NbPd6Pt2 in C2/m by r²SCAN → absorption of a small sphere in water (400 to 700 nm) 10 μm²/μm³, absorption of a small sphere in water (700 to 1350 nm) 3.1 μm²/μm³
SrLi₂P₂O₇ in R32 by r²SCAN → electron density of states mass 0.61 m_e, effective density of conduction states at 300 K 1.2e+19 per cm³, distance to the next conduction band 1.95 eV, hole mass 4.7 m_e, hole density of states mass 9.4 m_e, effective density of valence states at 300 K 7.2e+20 per cm³